DFT results

Task: estimate the HSE06 on r2SCAN geometries result for an O atom (bonded to 1 In and 2 Ga at 1.82 to 2.12 Å) in a-InGaO (In:Ga = 1:2) (defect-free, quenched sample 3) (remark: such values missed their lab check; a learned potential made the glass).
Answer: ¹⁷O quadrupole coupling C_Q (eQV_zz/h) 4.17 MHz

Q: What does HSE06 on r2SCAN geometries give for an O atom (bonded to 2 In, 1 Ga and 1 Zn; 3.21 Å from the defect) at an O vacancy holding one H (charge +1; as H on metal; the missing O was bonded to 2 Ga and 1 Zn; nearest metals Zn at 1.6 Å, Ga at 1.7 Å, Ga at 3.1 Å, Ga at 3.1 Å and Ga at 3.3 Å) in amorphous oxide with a metal composition of In:Ga:Zn = 1:4:1 (remark: such values missed their lab check; a learned potential made the glass)?
A: The ¹⁷O quadrupole coupling C_Q (eQV_zz/h) is 1.86 MHz.

Q: What does DFT (r2SCAN) give for an O atom (bonded to 3 In and 1 Zn; 3.97 Å from the defect) at an O vacancy holding one H (charge +1; as H on metal; the missing O was bonded to 4 In; nearest metals In at 2.1 Å, In at 2.2 Å, In at 2.2 Å, In at 2.4 Å and In at 3.8 Å) in a-InZnO (In:Zn = 5:1) (remark: such values missed their lab check; a learned potential made the glass; includes a lasting rearrangement of the glass)?
A: The ¹⁷O quadrupole coupling C_Q (eQV_zz/h) is 3.01 MHz and the EFG tensor asymmetry is 0.11.

Task: estimate the DFT (r2SCAN) result for an O atom (bonded to 2 In and 1 Ga at 1.82 to 2.07 Å) in a-InGaO (In:Ga = 2:1) (defect-free, quenched sample 4) (remark: such values missed their lab check; a learned potential made the glass).
Answer: ¹⁷O quadrupole coupling C_Q (eQV_zz/h) 5.11 MHz and EFG tensor asymmetry 0.67

Q: What does HSE06 on r2SCAN geometries give for an O atom (bonded to 2 Ga and 1 Zn; 3.14 Å from the defect) at an O vacancy (charge 0; the missing O was bonded to 3 In; nearest metals In at 1.9 Å, In at 2.0 Å, In at 2.6 Å, Ga at 2.7 Å and Ga at 3.2 Å) in amorphous In-Ga-Zn oxide (In:Ga:Zn = 2:1:3) (remark: such values missed their lab check; a learned potential made the glass)?
A: The ¹⁷O quadrupole coupling C_Q (eQV_zz/h) is 4.90 MHz.

Task: estimate the LAK on r2SCAN geometries result for an O atom (bonded to 1 Ga and 2 Zn; 2.35 Å from the defect) at interstitial H (charge +1; as a hydroxyl; nearest metals Ga at 2.5 Å, Zn at 2.6 Å, Zn at 2.7 Å, Ga at 2.8 Å and Zn at 3.0 Å) in a-GaZnO (Ga:Zn = 1:2) (remark: such values missed their lab check; a learned potential made the glass; includes a lasting rearrangement of the glass; the sign means little, as η is near 1).
Answer: ¹⁷O quadrupole coupling C_Q (eQV_zz/h) -3.64 MHz

Q: What does LAK on r2SCAN geometries give for an O atom (bonded to 2 In and 2 Zn; 3.82 Å from the defect) at two interstitial H from a split H2 (charge 0; as one H on metal and a hydroxyl; the metals nearest to either H are In at 1.8 Å, In at 2.6 Å, In at 2.6 Å, In at 2.6 Å and In at 2.7 Å) in amorphous oxide with a metal composition of In:Ga:Zn = 4:1:1 (remark: such values missed their lab check; a learned potential made the glass)?
A: The ¹⁷O quadrupole coupling C_Q (eQV_zz/h) is 1.68 MHz.

Q: What does HSE06 on r2SCAN geometries give for an O atom (bonded to 2 Ga and 1 Zn at 1.83 to 1.99 Å) (the lower in coupling of 2 such) in amorphous Ga-Zn oxide (Ga:Zn = 2:1) (defect-free, quenched sample 4) (remark: such values missed their lab check; a learned potential made the glass)?
A: The ¹⁷O quadrupole coupling C_Q (eQV_zz/h) is 4.65 MHz.